First-principles data

We ran HISS on the AgIn(100) surface [P2_1/m] (13.0 Å film) and found that its electronic DOS in a window of about ±0.2 eV centered on the Fermi energy is 0.272 states/eV per atom.